DFT results

α-GaN, arsenic on the gallium site (As_Ga), in the growth limit that most favours this defect by r2SCAN with HSE06 band edges → formation energy with Fermi level at valence band top (charge +2) -0.43 eV
BaP3 (C2/m), nitrogen on the phosphorus site (N_P), Wyckoff position 8j (0.08, 0.27, 0.71), chemical potential limit giving the lowest defect formation energy by r2SCAN+rVV10 with HSE06 band edges → formation energy with Fermi level at valence band top (charge +1) 1.18 eV, formation energy with Fermi level at valence band top (charge 0) 1.35 eV
Bi25GaO39 (P1), chlorine on the oxygen site (Cl_O), 1a (0.16, 1.0, 0.71) by r2SCAN with HSE06 band edges → zero phonon line (hole capture at charge -1) 2.60 eV, relaxation energy (hole capture at charge -1) 0.68 eV, mean phonon energy (hole capture at charge -1) 41 meV, lower bound on the Huang Rhys factor (hole capture at charge -1) 16.6, classical barrier to nonradiative capture (hole capture at charge -1) 1.35 eV, emission peak if radiative (hole capture at charge -1) 1.92 eV
BaAg2SnTeSe3 (P1), (-111) surface, ending in Se over Se and AgSn, from the bulk band edges by r2SCAN+rVV10 → electron affinity 4.2 eV
P2S6Zn2 (C2/m), fluorine on the sulfur site (F_S), crystallographic position 8j, x/a = 0.25, y/b = 0.33, z/c = 0.25 by HSE06 hybrid DFT → transition level above valence band (+1/-1) 1.53 eV, transition level below conduction band (+1/-1) 1.65 eV
orthorhombic F3Y, H_i diffusion, q = +1 by r2SCAN meta-GGA → migration barrier (within the (0 1 0) plane) 0.41 eV, upper bound on the migration barrier (in all three dimensions) 0.45 eV
(101) HfNi4Sb4Ti2 surface (I-42m), Ni-terminated, with TiSb beneath, from the bulk band edges by HSE06 hybrid DFT → ionization energy 4.7 eV
bixbyite In2O3 (Ia-3), carbon on the oxygen site complexed with zirconium on the indium site (C_O–Zr_In) by PBE0 (remark: at or just beyond a band edge in HSE06) → transition level above valence band (0/-1) 3.20 eV, transition level below conduction band (0/-1) 0.10 eV
anatase O2Ti, vacancy-mediated titanium self-diffusion, q = -4 by CCSD(T) embedded in RPA+ (remark: not checked against measurements) → migration barrier (one hop, over the shortest distance, 3.05 Å) 2.07 eV
(110) IrNi7 surface (Fm-3m), terminated by a half-occupied layer of Ni, with Ni3Ir beneath by r2SCAN meta-GGA → tensile surface stress averaged over directions 2.1 N/m
(11-1) α-GdKO8W2 surface, O-terminated, with K beneath by r2SCAN meta-GGA → filled surface states above valence top 0.16 eV, tensile surface stress averaged over directions 0.9 N/m
ordered ferroelectric Hf0.5Zr0.5O2, neutral oxygen monovacancy (V_O) (on the site with bonds of Hf 2.12, Zr 2.15, Hf 2.24, Zr 2.26 Å), q = 0 by CCSD(T) embedded in RPA+ (remark: this method missed its lab check) → formation energy (against half a free O2 molecule) 6.81 eV
C6H3Cl2OTl (P2_1/c), carbon monovacancy (V_C), site multiplicity 4, Wyckoff letter e, coordinates 0.46 0.19 0.6 by r2SCAN+rVV10 with HSE06 band edges (remark: further charges may be stable) → zero phonon line (electron capture at charge +1) 3.35 eV, relaxation energy (electron capture at charge +1) 0.53 eV, mean phonon energy (electron capture at charge +1) 125 meV, classical barrier to nonradiative capture (electron capture at charge +1) 3.71 eV, emission peak if radiative (electron capture at charge +1) 2.82 eV, emission width at 300 K (electron capture at charge +1) 0.61 eV
As3Ga5Se3 (Pmm2), chromium on the gallium site (Cr_Ga), at (0, 0.34, 0.01), Wyckoff 2g, synthesis conditions most conducive to this defect by r2SCAN+rVV10 with HSE06 band edges → formation energy with Fermi level in mid gap 1.28 eV
LiN3Si2 (Cmc2_1), antisite nitrogen on the silicon sublattice (N_Si) by r2SCAN with HSE06 band edges → emission width at 300 K (hole capture at charge -2) 0.75 eV
(01-12) Ba6N6OOs2 surface (R-3), terminated by a half-occupied layer of O, with 2 Ba beneath by r2SCAN meta-GGA → surface energy 0.7 J/m²
(100) HfSSe2 surface (P2_1/m), Se-terminated, with Hf beneath, from the bulk band edges by HSE06 hybrid DFT → ionization energy 5.7 eV
GaAl7O12 (R-3), (0001) surface, ending in GaAl3 over 12 O by r2SCAN meta-GGA → theoretical gap at face 5.11 eV
(001) Ga4Y3Zn4 surface (Immm), Ga-terminated, with 2 Zn beneath by r2SCAN meta-GGA → tensile surface stress averaged over directions 1.2 N/m
trigonal LiNbO3, cerium on the lithium site (Ce_Li) by r2SCAN with HSE06 band edges (remark: further charges may be stable) → zero phonon line (hole capture at charge +2) 3.17 eV, relaxation energy (hole capture at charge +2) 0.82 eV, mean phonon energy (hole capture at charge +2) 68 meV, lower bound on the Huang Rhys factor (hole capture at charge +2) 12.1, classical barrier to nonradiative capture (hole capture at charge +2) 1.68 eV, emission peak if radiative (hole capture at charge +2) 2.35 eV
(33-1) MgTe3Zn2 surface (Cc), MgTe3Zn2-terminated, with MgTe3Zn2 beneath, from the bulk band edges by r2SCAN+rVV10 → electron affinity 3.5 eV
(10-10) BaH9Re surface (P6_3/mmc), H-terminated, with 4 H, Re and 2 H beneath, from the bulk band edges by r2SCAN meta-GGA → ionization energy 7.7 eV
BClO7Tm4 (P2_1/c), europium on the thulium site (Eu_Tm), site multiplicity 4, Wyckoff letter e, coordinates 0.32 0.61 0.78 by r2SCAN with HSE06 band edges → zero phonon line (hole capture at charge -1) 3.61 eV, relaxation energy (hole capture at charge -1) 0.89 eV, mean phonon energy (hole capture at charge -1) 60 meV, lower bound on the Huang Rhys factor (hole capture at charge -1) 14.9, classical barrier to nonradiative capture (hole capture at charge -1) 2.07 eV, emission peak if radiative (hole capture at charge -1) 2.72 eV
O8Sr2Zr3 (C2/m), fluorine on the oxygen site (F_O), crystallographic position 8j, x/a = 0.1, y/b = 0.22, z/c = 0.89 by r2SCAN with HSE06 band edges (remark: further charges may be stable) → emission width at 300 K (hole capture at charge 0) 0.67 eV